DFT results

1. Co2ZrSi2 (space group I4/mmm, No. 139): PBEsol+DMFT theoretical bandgap energy 0.00 eV
2. Ag2Cr3TaS8 (space group P2/m, No. 10), point defect V_S (q = 0) (next to 2 Ag and 3 Cr), supercell of 28 atoms: PBEsol (remark: not the ground state) total spin moment per cell 18 μB, highest spin magnetic moment among all atomic sites 2.714 μB
3. Bi2Se3O10 (space group C2/c, No. 15), point defect P_O (site 4 of 5), 1-in-20 replacement: r2SCAN total spin moment per cell 1 μB, highest spin magnetic moment among all atomic sites 0.483 μB
4. Mg2Ga2S2Se3 (space group P-3m1, No. 164), freestanding sheet, 1 ML: HSE06+D3 valence band maximum below the vacuum level 5.38 eV
5. RhCo2Ni (space group P4mm, No. 99), point defect V_Rh (q = 0), 32-atom host supercell, chemical potentials taken from the elemental phases: SevenNet-0 (machine-learned potential) defect formation enthalpy ΔHf 1.15 eV
6. Cs2In2As2O (space group C2/m): SCAN (remark: doubtful) hole conductivity effective mass (directional harmonic mean) 0.662 m₀
7. Pt2NiCu3, slab cut parallel to the (001) plane, film thickness ~11 Å, plane indexed on the ordered lattice, Ru replacing the outermost Cu atoms: PBEsol net magnetization 0.31 Bohr magnetons per atom
8. Ti2Mo2Ru (space group I4/mmm), (110) surface, 6.5 Å film: HSE06 work function φ 4.50 eV
9. SrCa2Al (space group P4/mmm, No. 123): r2SCAN N(E) within ~0.2 eV of EF 0.821 states/eV per atom, mean Fermi speed 4.384 10⁵ m/s
10. Sr2In3Bi2 (100) (space group C2/m, No. 12), t_film = 16.8 Å: HSE06 (remark: doubtful: it includes the strain energy of another functional's geometry) surface formation energy 0.37 J/m²
11. Mg4RhCu3 (space group P4/mmm), neutral H interstitial, 32-atom cell, from the pure elements: r2SCAN defect formation enthalpy ΔHf -0.09 eV
12. HfFeGe (001) (space group P4/nmm, No. 129), t_film = 12.4 Å: PBEsol surface formation energy 1.25 J/m²